Calculated properties

Calculations on the point defect Cu_i (q = 0) in cubic Zr6CoCl15 (Im-3m, #229) (relative to the pure elements, supercell of 44 atoms) with MACE-MPA-0+D3(BJ) (machine-learned potential) yield a formation energy E_f of 1.63 eV. Calculations on the point defect Bi_Pd (q = 0) in cubic Pd6BiO8 (Fm-3m, #225) (relative to the pure elements, supercell of 30 atoms) with PBEsol yield a formation energy E_f of -0.71 eV. With PBEsol, we obtain for a neutral Te vacancy (site 2 of 7) in Cd2Zn5Te7 (R3m) (42-atom cell, from the pure elements) a formation energy E_f of 3.01 eV. Calculations on the point defect V_Ag (q = 0) in rhombohedral Sc4Pd2AgGa (R-3m, #166) (relative to the pure elements, supercell of 32 atoms) with SG4 (remark: doubtful: it includes the strain energy of another functional's geometry) yield a formation energy E_f of 1.13 eV.